1. cubic SrF$_2$ (111)/SiO$_2$ (001) (P4$_1$2$_1$2) heterojunction: r²SCAN+rVV10 with HSE06 band edges valence offset (film less substrate) -0.65 eV, conduction offset (film less substrate) 0.87 eV
2. chalcopyrite ZnSnSb$_2$ (110)/cubic La$_2$Hf$_2$O$_7$ (110) heterojunction: r²SCAN+rVV10 with HSE06 band edges valence offset (film less substrate) 3.21 eV, conduction offset (film less substrate) -2.33 eV
3. cubic KMgF$_3$ (110)/α-Li$_3$N (10-10) heterojunction: r²SCAN+rVV10 with HSE06 band edges valence offset (film less substrate) -7.50 eV, conduction offset (film less substrate) 0.29 eV
4. hexagonal MoSe$_2$ (0001)/perovskite LaRhO$_3$ (110) heterojunction: r²SCAN+rVV10 with HSE06 band edges valence offset (film less substrate) -0.02 eV, conduction offset (film less substrate) -0.77 eV
5. P-4m2 InGaSb2(100) [zincblende (110)] on I-42m Cu2HgGeS4(110): r²SCAN+rVV10 with HSE06 band edges valence offset (film less substrate) 0.58 eV, conduction offset (film less substrate) -0.39 eV
6. Pn-3m Ag2O(110) on Fd-3m Si(110): r²SCAN+rVV10 with HSE06 band edges valence offset (film less substrate) -0.58 eV, conduction offset (film less substrate) -0.66 eV
7. monoclinic Y$_2$GeO$_5$ (10-1)/orthorhombic Ba$_2$ZnAs$_2$ (010) heterojunction: r²SCAN+rVV10 with HSE06 band edges valence offset (film less substrate) -4.04 eV, conduction offset (film less substrate) 0.71 eV
8. monoclinic Ba$_3$As$_{14}$ (010)/cubic In$_2$O$_3$ (110) heterojunction: r²SCAN+rVV10 with HSE06 band edges valence offset (film less substrate) 2.20 eV, conduction offset (film less substrate) 1.36 eV
9. orthorhombic Sb$_2$Se$_3$ (100)/orthorhombic La$_2$TiO$_5$ (100) heterojunction: r²SCAN+rVV10 with HSE06 band edges valence offset (film less substrate) 1.93 eV, conduction offset (film less substrate) -1.83 eV
10. SiC (111)B (F-43m)/rhombohedral MoS$_2$ (0001) heterojunction: r²SCAN+rVV10 with HSE06 band edges valence offset (film less substrate) -0.25 eV, conduction offset (film less substrate) 0.56 eV
11. Fd-3m Ge(110) on Cmcm BaCu4S3(011): r²SCAN+rVV10 with HSE06 band edges valence offset (film less substrate) 0.95 eV, conduction offset (film less substrate) 0.76 eV
12. half-Heusler LiZnN (110)/monoclinic InNbO$_4$ (010) heterojunction: r²SCAN+rVV10 with HSE06 band edges valence offset (film less substrate) 2.71 eV, conduction offset (film less substrate) -0.26 eV